We ran DFT-PBE on the (010) surface of Nb2SC in Imm2 (4.8 Å film) and found that its surface energy is 2.27 J/m².